When monoclinic HfTcO4 in P2/c is calculated with r2SCAN, the ΔHf is -2.67 eV/atom.
When t-ZrO2 is calculated with HSE06, the ΔHf is -3.57 eV/atom. When ZrO2 (phase not stated) is measured, the formation enthalpy is -1097.5 kJ/mol (298 K).